Crystal & System & Method & Remark & Result \\
\hline
a-SiO2 (4.1 OH/nm²) & bis(ethylbenzene)molybdenum adsorbed on a full inhibitor layer of butylphosphonic acid (bound by BuPO3H2 + OH* → PC4H10O3* + H2O; 3.4 per nm²), less one molecule per cell,, 1.45 nm² cell & transition-state theory on HSE06-D3(BJ)//r2SCAN+rVV10 & not checked against measurements; a better pose may have been missed; one patch of a glass that a learned potential made; the slab has a lower form; with estimated vibrations & Arrhenius activation energy for molecular desorption (250 °C) 0.83 eV; log10 of the rate constant for non-dissociative desorption in s⁻¹ at 150 °C 8.6; log10 of the rate constant for non-dissociative desorption in s⁻¹ at 250 °C 10.5; log10 of the rate constant for non-dissociative desorption in s⁻¹ at 350 °C 11.7 \\
clean (0001) facet of Ru & CF3C2H4SH adsorbed, 1.01 nm² cell & transition-state theory on rev-vdW-DF2//r2SCAN+rVV10 & this method missed its lab check on desorption & Arrhenius activation energy for molecular desorption (250 °C) 1.58 eV; log10 of the rate constant for non-dissociative desorption in s⁻¹ at 150 °C -0.3; log10 of the rate constant for non-dissociative desorption in s⁻¹ at 250 °C 3.3; log10 of the rate constant for non-dissociative desorption in s⁻¹ at 350 °C 5.8; log10 of the rate constant for non-dissociative desorption in s⁻¹ at 450 °C 7.5 \\
a-Ta2O5 (4.7 OH/nm²) & bis(ethylcyclopentadienyl)ruthenium adsorbed on a full inhibitor layer of butanethiol (bound by BuSH + OH* → C4H9S* + H2O; 3.1 per nm²), 1.27 nm² cell & transition-state theory on r2SCAN+rVV10 & not checked against measurements; one patch of a glass that a learned potential made; the slab has a lower form; with estimated vibrations & Arrhenius activation energy for molecular desorption (250 °C) 0.73 eV; log10 of the prefactor of molecular desorption in s⁻¹ at 250 °C 18.2; log10 of the rate constant for non-dissociative desorption in s⁻¹ at 150 °C 9.5; log10 of the rate constant for non-dissociative desorption in s⁻¹ at 250 °C 11.2; log10 of the rate constant for non-dissociative desorption in s⁻¹ at 350 °C 12.3 \\
W native oxide, modeled as a-WO3 with 4.1 OH/nm² & MoO2Cl2 adsorbed on a full inhibitor layer of bis(dimethylamino)dimethylsilane (bound by SiMe2(NMe2)2 + 2 H* → SiC4H13N* + C2H7N; 2.0 per nm²), 1.46 nm² cell & transition-state theory on ωB97M-V//r2SCAN+rVV10 & not checked against measurements; one patch of a glass that a learned potential made; other bonds change too; with estimated vibrations & Arrhenius activation energy for molecular desorption (400 °C) 0.88 eV; log10 of the rate constant for non-dissociative desorption in s⁻¹ at 250 °C 9.2; log10 of the rate constant for non-dissociative desorption in s⁻¹ at 400 °C 11.1; log10 of the rate constant for non-dissociative desorption in s⁻¹ at 550 °C 12.3 \\
amorphous Si3N4 with 4.3×10¹⁴ cm⁻² NH2 and 4.3×10¹⁴ cm⁻² NH & bis(ethylbenzene)molybdenum adsorbed on a full inhibitor layer of acetic acid (bound by AcOH + NH2* → C2H3O2* + NH3; 4.3 per nm²), less one molecule per cell,, 1.16 nm² cell & transition-state theory on HSE06-D3(BJ)//r2SCAN+rVV10 & not checked against measurements; one patch of a glass that a learned potential made; the slab has a lower form; with estimated vibrations & Arrhenius activation energy for molecular desorption (250 °C) 0.99 eV; log10 of the rate constant for non-dissociative desorption in s⁻¹ at 150 °C 6.6; log10 of the rate constant for non-dissociative desorption in s⁻¹ at 250 °C 8.9; log10 of the rate constant for non-dissociative desorption in s⁻¹ at 350 °C 10.4 \\
clean (110) facet of W & MoOF4 adsorbed on a full inhibitor layer of (dimethylamino)trimethylsilane (bound by SiMe3(NMe2) → SiC5H14N* + ½ H2; 2.0 per nm²), less one molecule per cell,, 1.48 nm² cell & transition-state theory on optB88-vdW//r2SCAN+rVV10 & not checked against measurements; with estimated vibrations & Arrhenius activation energy for molecular desorption (400 °C) 4.16 eV; log10 of the rate constant for non-dissociative desorption in s⁻¹ at 250 °C -21.6; log10 of the rate constant for non-dissociative desorption in s⁻¹ at 400 °C -12.6; log10 of the rate constant for non-dissociative desorption in s⁻¹ at 550 °C -7.0 \\
amorphous MoO3, OH coverage 4.1 nm⁻² (native MoOx model) & 3-hexyne adsorbed, 1.46 nm² cell & transition-state theory on HSE06-D3(BJ)//r2SCAN+rVV10 & not checked against measurements; one patch of a glass that a learned potential made & Arrhenius activation energy for molecular desorption (250 °C) 0.56 eV; log10 of the rate constant for non-dissociative desorption in s⁻¹ at 150 °C 10.1; log10 of the rate constant for non-dissociative desorption in s⁻¹ at 250 °C 11.4; log10 of the rate constant for non-dissociative desorption in s⁻¹ at 350 °C 12.2; log10 of the rate constant for non-dissociative desorption in s⁻¹ at 450 °C 12.8 \\
aminated (001) facet of monoclinic HfO2 with bridge sites occupied by NH2 at 3.8 groups/nm² and OH at 3.8 groups/nm² & butanethiol adsorbed, 1.06 nm² cell & transition-state theory on ωB97M-V//r2SCAN+rVV10 & not checked against measurements; the slab has a lower form & Arrhenius activation energy for molecular desorption (250 °C) 0.79 eV; log10 of the rate constant for non-dissociative desorption in s⁻¹ at 150 °C 8.3; log10 of the rate constant for non-dissociative desorption in s⁻¹ at 250 °C 10.1; log10 of the rate constant for non-dissociative desorption in s⁻¹ at 350 °C 11.3; log10 of the rate constant for non-dissociative desorption in s⁻¹ at 450 °C 12.1 \\
amorphous Al2O3 with 7.2 OH per nm² & tetrakis(dimethylamido)titanium adsorbed, 1.11 nm² cell & transition-state theory on optB88-vdW//r2SCAN+rVV10 & not checked against measurements; one patch of a glass that a learned potential made; the slab has a lower form & Arrhenius activation energy for molecular desorption (250 °C) 1.55 eV; log10 of the rate constant for non-dissociative desorption in s⁻¹ at 150 °C 3.8; log10 of the rate constant for non-dissociative desorption in s⁻¹ at 250 °C 7.4; log10 of the rate constant for non-dissociative desorption in s⁻¹ at 350 °C 9.8; log10 of the rate constant for non-dissociative desorption in s⁻¹ at 450 °C 11.5 \\
pristine TiN(100) & MoCl5 adsorbed on a full inhibitor layer of acetylacetone (enol) (bound by Hacac → C5H7O2* + ½ H2; 3.4 per nm²), 1.78 nm² cell & transition-state theory on optB88-vdW//r2SCAN+rVV10 & not checked against measurements; each molecule is taken to wait as the bound ion; the adsorbed precursor is ionized, so this holds only at about one per cell; with estimated vibrations & Arrhenius activation energy for molecular desorption (400 °C) 2.00 eV; log10 of the rate constant for non-dissociative desorption in s⁻¹ at 250 °C -2.4; log10 of the rate constant for non-dissociative desorption in s⁻¹ at 400 °C 1.9; log10 of the rate constant for non-dissociative desorption in s⁻¹ at 550 °C 4.6 \\
clean (110) facet of Mo & MoO2Cl2 adsorbed on a full inhibitor layer of diethyl sulfide (bound by Et2S → C2H5S* + C2H5*; 2.6 per nm²), less one molecule per cell,, 1.54 nm² cell & transition-state theory on optB88-vdW//r2SCAN+rVV10 & not checked against measurements; the reference layer relaxed to a lower form; with estimated vibrations & Arrhenius activation energy for molecular desorption (400 °C) 4.02 eV; log10 of the rate constant for non-dissociative desorption in s⁻¹ at 250 °C -20.6; log10 of the rate constant for non-dissociative desorption in s⁻¹ at 400 °C -11.9; log10 of the rate constant for non-dissociative desorption in s⁻¹ at 550 °C -6.5 \\
clean (111) facet of Cu & isopropoxodimethylaluminium adsorbed on a full inhibitor layer of acetic acid (bound by AcOH → C2H3O2* + ½ H2; 6.7 per nm²), 1.48 nm² cell & transition-state theory on r2SCAN+rVV10 & not checked against measurements; the inhibitors move aside, over an unknown barrier; with estimated vibrations & Arrhenius activation energy for molecular desorption (250 °C) 0.78 eV; log10 of the prefactor of molecular desorption in s⁻¹ at 250 °C 18.8; log10 of the rate constant for non-dissociative desorption in s⁻¹ at 150 °C 9.5; log10 of the rate constant for non-dissociative desorption in s⁻¹ at 250 °C 11.3; log10 of the rate constant for non-dissociative desorption in s⁻¹ at 350 °C 12.5 \\